Calculated properties

Q: What does BEEF-vdW give for arsenic at the antimony position in Sc4SbTe3 (Cmmm, orthorhombic) (1 of 4 replaced)?
A: The density of electronic states g(E) within roughly 0.4 eV on either side of the Fermi level is 0.695 states/eV per atom.